Hf₃Ta₂NbN₆ in No. 156, neutral vacancy on the Nb sublattice, 48-atom simulation cell, with respect to the elemental phases by DFT-PBEsol -> formation energy 3.24 eV
Ca2LaTaO6 in R-3, neutral O vacancy, 30-atom cell, from the pure elements by SevenNet-l3i5 (machine-learned potential) -> formation energy 6.53 eV
Sn₅Ge₃Si₆ in No. 1, neutral Sn-on-Si antisite defect (next to 2 Ge, 1 Si and 1 Sn), 28-atom simulation cell, with respect to the elemental phases by AM05 (remark: doubtful: it includes the strain energy of another functional's geometry) -> formation energy -0.01 eV
Sr₅Ag₃ in No. 69, neutral interstitial Ag, 32-atom supercell, Sr-rich conditions by DFT-r2SCAN -> formation energy 0.97 eV
CsLiMnTe₂ in No. 119, neutral interstitial Mn, 45-atom simulation cell, with respect to the elemental phases by r2SCAN+rVV10 (remark: not the ground state; doubtful: it includes the strain energy of another functional's geometry) -> formation energy 2.14 eV
ordered ZrW₀.₅Mo₀.₅C₂ in No. 10, neutral vacancy on the Zr sublattice (site 1 of 2), 32-atom simulation cell, with respect to the elemental phases by PET-MAD-S 1.6 (machine-learned potential) -> formation energy 4.84 eV
Ba₄MgIn in No. 123, neutral Mg-on-Ba antisite defect (13-fold site), 24-atom simulation cell, with respect to the elemental phases by vdW-DF2 (remark: doubtful: it includes the strain energy of another functional's geometry) -> formation energy 0.73 eV
ordered Mg₀.₂₅Hg₀.₇₅Te in No. 31, neutral vacancy on the Te sublattice (site 3 of 3), 32-atom simulation cell, with respect to the elemental phases by LAK (remark: doubtful: it includes the strain energy of another functional's geometry) -> formation energy 0.83 eV
Pb7S5SeTe in Imm2, neutral S vacancy (site 2 of 5), 28-atom cell, from the pure elements by r2SCAN+SOC (remark: doubtful: it includes the strain energy of another functional's geometry) -> formation energy 2.18 eV
CaFe4Al8 in C2/m, neutral B interstitial, 26-atom cell, from the pure elements by DFT-HSE06 (remark: doubtful: it includes the strain energy of another functional's geometry) -> formation energy 2.29 eV
Nb₃Ru₅Co₂Ag₂ in No. 6, neutral Nb-on-Co antisite defect (next to 1 Co, 4 Nb and 7 Ru), 24-atom simulation cell, with respect to the elemental phases by DFT-r2SCAN (remark: doubtful) -> formation energy 0.44 eV
Ti₆PdAu in No. 200, neutral vacancy on the Pd sublattice, 32-atom simulation cell, with respect to the elemental phases by PET-MAD-S 1.6 (machine-learned potential) -> formation energy 3.98 eV